At the DFT-PBEsol level, cubic MnFeAs in F-43m shows a heat of formation of -0.15 eV per atom.